Calculated properties

Within HISS, a free-standing 2D crystal of YPSe4 [P-1] (2L) is found to have an ionization potential of 6.78 eV.
A film with its surfaces parallel to the (010) planes of Cs2Se (approx. thickness 10 Å, Rb instead of the outermost Cs) was studied in MS-B86bl, where its ionization potential equals 2.63 eV.
The (100) surface plane of Cu3InSe4 [I-42m] (5.6 Å thin film) was studied in GGA-PBEsol, where its ionization potential equals 4.84 eV.
The (010) surface of HgSnS [P21/m] (9.9 Å film) was studied in GGA-PBEsol, where its ionization potential equals 4.25 eV.